First-principles data

Cu3 Nb1 S2 Te2 (space group Cmm2) by r2SCAN -> bulk modulus 39 GPa
Mo3 Ta2 Ti1 (space group P4/mmm) by PET-OMAD-S (machine-learned potential) -> bulk modulus 193 GPa
K2 Lu4 Nb1 O12 Ta1 (space group Cm) by PBEsol -> bulk modulus 119 GPa
Co1 Ni3 Pd2 (space group P2/m) by SevenNet-l3i5 (machine-learned potential) -> bulk modulus 204 GPa
AgIn3P2Se2 (space group P-4m2) by PBEsol -> bulk modulus 60 GPa
Al1 Pt5 (space group Cmmm) by PET-OMAD-S (machine-learned potential) -> bulk modulus 247 GPa
Ag4 Ba1 Pd2 (space group I4/mmm) by PBEsol -> bulk modulus 95 GPa
Cu1 Ir2 Zn1 (space group P4mm) by PBEsol -> bulk modulus 220 GPa
Cu4Sb (space group I4/m) by PBEsol -> bulk modulus 130 GPa
Lu4 O1 (space group Pm-3m) by r2SCAN -> bulk modulus 72 GPa
Ba1 Ca1 La4 Mg6 (space group I4/mmm) by HSE06 -> bulk modulus 28 GPa
Ba1 Cu2 Mg1 Si2 (space group P-3m1) by PBEsol -> bulk modulus 74 GPa
Co1 Mo6 Ru1 (space group Pm-3) by PET-OMat-S (machine-learned potential) -> bulk modulus 256 GPa
Ni2 Si2 Ti1 (space group P4/mbm) by PET-OMat-S (machine-learned potential) -> bulk modulus 170 GPa
Ba1 Cd1 Li2 Sb2 (space group C2/m) by AM05 (remark: doubtful: the cell is unstable against strain in DFT) -> bulk modulus 33 GPa
SrRuRhAs2 (space group I-4m2) by HSE06 -> bulk modulus 87 GPa
TiRuAl (space group P-62m) by PBEsol -> bulk modulus 176 GPa
BeLiVO4 (space group I-4) by PBEsol -> bulk modulus 59 GPa
Au2 Ca1 Mg2 (space group I4/mmm) by MACE-MPA-0 (machine-learned potential) -> bulk modulus 49 GPa
Ge2 La1 Mn2 N1 (space group Cmmm) by PET-OMat-S (machine-learned potential) -> bulk modulus 93 GPa
Ir1 Ru2 V3 (space group C2/m) by PBEsol -> bulk modulus 276 GPa
Ba3SrBi2In2S10 (space group Cm) by PET-OMat-S+D3(BJ) (machine-learned potential) -> bulk modulus 44 GPa
Pt2 S2 Se1 Te1 (space group P3m1) by rev-vdW-DF2 -> bulk modulus 47 GPa
TiGaB (space group P-6m2) by HSE06 -> bulk modulus 171 GPa
Al2CS (space group P-4m2) by MACE-MPA-0 (machine-learned potential) -> bulk modulus 115 GPa
ordered Ge₀.₅Sn₀.₅S (space group C2/m) by PBEsol -> bulk modulus 59 GPa
Hf1 Ni3 (space group Pm-3m) by HISS -> bulk modulus 203 GPa
Ir1 Ni1 Sr1 (space group Imma) by PBEsol -> bulk modulus 127 GPa
Cu3TaSeS2Te (space group Cm) by PET-OMat-S (machine-learned potential) -> bulk modulus 36 GPa
Cu2 Ge1 Mg1 Te4 (space group I-42m) by r2SCAN -> bulk modulus 53 GPa
Co4 Ta1 W1 (space group Cmmm) by EAM (force field) (remark: doubtful: it relaxed to a cell whose proportions differ from the given one's by over 8%) -> bulk modulus 189 GPa
Hf2 Ni1 S4 (space group Cm) by N12 -> bulk modulus 80 GPa